## La4Ru (I4_1/amd, #141)
r2SCAN results
volume: 35 Å³ per atom